Computed values

a free-standing (011) film of 8 cation layers cut from polar orthorhombic (Pca21) Hf0.5Zr0.5O2, polar axis c, Hf and Zr in alternate planes, with 4 H2O taken up on each face and 1 × (H⁺ taken off on the positive face and H⁺ added on the negative face) per 37 Å² cell by r2SCAN+rVV10 (remark: not checked against measurements) → mean Bader charge of H2O bound to no cations (at the polarization's negative face) 0.00 e, average length of the bond from H₂O to its 1 coordinating metal ion at the negative polar termination 2.22 Å, mean q_Bader of H₂O bound to 1 cation (P− surface) 0.01 e
slab model of the monoclinic ZrO₂ (001) surface (P21/c, free-standing, 6 cation layers), with 3 H2O taken up on each face per 27 Å² cell by r2SCAN+rVV10 (remark: not checked against measurements; some molecules are loosely bound and turn easily; sensitive to the arrangement of H) → mean Bader charge of H2O bound to no cations (at the face with the higher vacuum level) 0.00 e, average bond length of H₂O bonded to 1 cation on the surface with the higher vacuum level 2.38 Å, mean q_Bader of H₂O bound to 1 cation (face with higher E_vac) 0.00 e
a free-standing (001) film of 6 cation layers cut from polar orthorhombic (Pca21) HfO2, polar axis c, with 4 H2O taken up on each face and 1 × (H⁺ taken off on the positive face and H⁺ added on the negative face) per 26 Å² cell by r2SCAN+rVV10 (remark: not checked against measurements) → mean Bader charge of H2O bound to no cations (at the polarization's negative face) 0.00 e, average length of the bond from H₂O to its 1 coordinating metal ion at the negative polar termination 2.26 Å, mean q_Bader of H₂O bound to 1 cation (P− surface) -0.03 e